Computed values

- ferroelectric orthorhombic hafnium oxide, Si–Al complex (Si<sub>Hf</sub>–Al<sub>Hf</sub>), charge 0, spin 1/2, about C1 symmetry, nucleus: O with 1 Al at 1.95 Å and 2 Hf at 2.25 to 2.41 Å, with the most spin: HSE06 (remark: a lower, rearranged state exists; the electron may be partly the host's own) site-projected net spin of p character (PAW sphere) 0.635 electrons
- α-cristobalite SiO2(101) with 4.9 single silanols per nm², reaction O-Mn(iPr-amd)* + H2S → O-Mn(SH)* + HiPr-amd (co-reactant's ligand exchange; following O-H* + Mn(iPr-amd)2 → O-Mn(iPr-amd)* + HiPr-amd; the grafted Mn is bonded to one O and one OH of the surface; iPr-amd = N,N'-diisopropylacetamidinato), 1.63 nm² cell: rev-vdW-DF2//r2SCAN+rVV10 (remark: r2SCAN+rVV10 missed its lab check on barriers; a barrierless path may exist; a lower path may exist) activation energy from the adsorbed state 0.22 eV, ΔE‡ measured from the infinitely separated reactants -0.21 eV, ΔE‡_rev (adsorbed products) 1.15 eV, energetic span δE, max(E<sub>j</sub> − E<sub>i</sub>) with state j after state i, desorption included 1.72 eV
- ZrO<sub>2</sub>:La (Pca2₁, 6.25% cation-site substitution, 1.56% of O sites vacant for charge balance), in-plane cell vectors of the polar phase's (001) plane scaled by +1% biaxial strain, own orientation of lowest energy, one special quasi-random Zr<sub>30</sub>La<sub>2</sub>O<sub>63</sub> cell: LDA (remark: not checked against measurements) shortest lattice parameter of the pseudocubic cell 5.015 Å, intermediate pseudocubic lattice constant 5.092 Å, longest edge of the pseudocubic cell 5.291 Å
- an adlayer of Me-amd on Al/Cu-terminated θ-CuAl2(101), 1.88 nm² cell, Me-amd: N,N'-dimethylacetamidinate: rev-vdW-DF2 (remark: not checked against measurements) mean formation energy per adsorbate at 0.5 per nm², referenced to CH<sub>4</sub>(g), NH<sub>3</sub>(g) and H<sub>2</sub>(g) 2.84 eV, mean formation energy per adsorbate at 1.1 per nm², referenced to CH<sub>4</sub>(g), NH<sub>3</sub>(g) and H<sub>2</sub>(g) 2.85 eV, mean formation energy per adsorbate at 2.1 per nm², referenced to CH<sub>4</sub>(g), NH<sub>3</sub>(g) and H<sub>2</sub>(g) 2.90 eV, mean formation energy per adsorbate at 2.7 per nm², referenced to CH<sub>4</sub>(g), NH<sub>3</sub>(g) and H<sub>2</sub>(g) 3.03 eV, mean formation energy per adsorbate at 3.2 per nm², referenced to CH<sub>4</sub>(g), NH<sub>3</sub>(g) and H<sub>2</sub>(g) 3.11 eV
- SiH<sub>4</sub> on O-precovered Ru(10-15) (8.9 O/nm²), simulation cell of 1.35 nm² in the surface plane: optB88-vdW//rev-vdW-DF2 (remark: the same calculation in rev-vdW-DF2 missed its lab check on clean surfaces; the layer rearranges into a higher form than its reference, and a lower one may exist; it may split as it lands; the search may have missed a lower arrangement of the layer) E<sub>ad</sub> (negative = bound) -1.07 eV
- alpha-alumina, Na substituting for Al (Na<sub>Al</sub>), charge state -2, C3 symmetry: RPBE at r2SCAN's lattice mean separation of the defect's sodium atom from 3 neighbouring oxygen atoms 2.021 Å
- amorphous InGaZnO_x (In/Ga/Zn molar ratio 1/4/1), O atom (neighbours Ga at 1.80 Å (which has 3 O), Ga at 1.95 Å (5 O), Zn at 1.95 Å (4 O); 2.7 Å from the defect) at an O vacancy (charge +2; the missing O was bonded to 1 In, 1 Ga and 1 Zn; nearest metals Ga at 2.4 Å, Zn at 2.6 Å, In at 2.6 Å, Ga at 2.8 Å and Ga at 2.9 Å): r2SCAN with a full core hole (remark: such values missed their lab check; a learned potential made the glass) change in oxygen K-edge X-ray absorption onset energy from that of the same atom without the defect -1.35 eV, E<sub>centroid</sub>(with defect) − E<sub>centroid</sub>(without defect) for the same atom's O K-edge absorption -0.15 eV
- CpH adsorbed on Al/Cu-terminated η2-CuAl(001) (axes b < c < a): RPBE//rev-vdW-DF2 (remark: the same calculation in rev-vdW-DF2 missed its lab check) E<sub>ad</sub> (negative = bound) -0.63 eV, formation energy w.r.t. CH<sub>4</sub>(g) + H<sub>2</sub>(g) 5.87 eV
- gaseous RuF(CO)3, name: tricarbonylfluororuthenium: G0W0@ωB97X-D3(BJ)//ωB97X-D3(BJ) (remark: not checked against measurements) negative of the energy of occupied level 13 relative to vacuum, counted from the highest, degenerate levels grouped 20.1 eV, negative of the energy of occupied level 14 relative to vacuum, counted from the highest, degenerate levels grouped 32.9 eV, negative of the energy of occupied level 15 relative to vacuum, counted from the highest, degenerate levels grouped 34.9 eV, negative of the energy of occupied level 16 relative to vacuum, counted from the highest, degenerate levels grouped 36.1 eV
- indium zinc oxide (amorphous, 5 In per 1 Zn), O atom (neighbours Zn at 2.06 Å (which has 5 O), In at 2.15 Å (5 O), In at 2.24 Å (6 O), In at 2.40 Å (5 O); 3.84 Å from the defect) at an O vacancy (charge 0; the missing O was bonded to 4 In; nearest metals In at 1.8 Å, In at 2.0 Å, In at 2.8 Å, In at 2.8 Å and In at 3.7 Å): r2SCAN with a full core hole (remark: such values missed their lab check; a learned potential made the glass; the structure isn't a minimum in HSE06; it may ionize in a larger cell; includes a lasting rearrangement of the glass) change in oxygen K-edge X-ray absorption onset energy from that of the same atom without the defect -0.03 eV, E<sub>centroid</sub>(with defect) − E<sub>centroid</sub>(without defect) for the same atom's O K-edge absorption 0.27 eV
- Ti at the coincidence interface of Rh(111) with Ti(0001), 1 solute per 1.00 nm², 16:13 surface unit cell match, twist angle 13.9°, Ti strain 1.6% and 1.6%: PBEsol (remark: not checked against measurements; an idealized interface, with no sites tried inside the Ti) lowest segregation energy, referenced to a substitutional site in bulk Rh (negative values favour segregation) 0.13 eV
- homogeneous gas reaction in which AlHCl<sub>2</sub> and SiH<sub>4</sub> swap ligands to yield AlH<sub>2</sub>Cl and SiH<sub>3</sub>Cl: CCSD(T)//ωB97X-D3(BJ) (remark: not checked against measurements) heat of reaction ΔH at 298 K 73.0 kJ mol⁻¹
- amorphous In-Ga-Zn oxide (In:Ga:Zn = 3:2:1), O atom (neighbours Ga at 1.86 Å (which has 4 O), Ga at 1.98 Å (5 O), In at 2.18 Å (6 O), In at 2.26 Å (5 O); 3.97 Å from the defect) at an O vacancy (charge 0; the missing O was bonded to 2 In and 1 Ga; nearest metals In at 1.7 Å, In at 1.9 Å, Ga at 2.6 Å, Ga at 3.1 Å and Ga at 3.4 Å): r2SCAN ΔSCF (remark: not checked against measurements; a learned potential made the glass) XPS chemical shift ΔE<sub>b</sub> of the O 1s level relative to its mean in the defect-free film 0.07 eV
- zinc-blende GaAs in F-43m, As on Ga's site next to Ga on As's site, charge -1, spin 1/2, about C3v symmetry, nucleus: Ga with 4 As at 2.44 to 2.46 Å, 2.46 Å from the atom with the most spin, mean of 6 alike: r2SCAN on HSE06 geometries (remark: this charge is never the stable one) site spin magnetisation (Voronoi-cell integration) 0.015 electrons
- clean (110) surface of tantalum, surface Ta atom (bonded to 10 Ta, and to O of the adsorbate; 0.1 Å above the adsorbate-free surface's top heavy atom; one of 2 alike) beside intact adsorbed EtOH, coverage 0.81 × 10¹⁴ cm⁻²: r2SCAN on r2SCAN+rVV10 geometries (remark: at best metastable, as a reacted form is lower) Bader atomic charge q(Ta) in the electronic ground state 0.07 e, Q<sub>Bader</sub> of Ta (final state, incl. core-hole charge) -0.63 e
- clean (110) surface of tungsten, C atom (bonded to 2 H, C and Si) of intact adsorbed Si(nPr)Cl3, coverage 0.88 × 10¹⁴ cm⁻²: r2SCAN+rVV10 (remark: at best metastable, as a reacted form is lower) length of the C–H bond 1.10 Å, d_C-C 1.53 Å, length of the C–Si bond 1.84 Å, perpendicular height above the outermost heavy atom of the adsorbate-free substrate 3.6 Å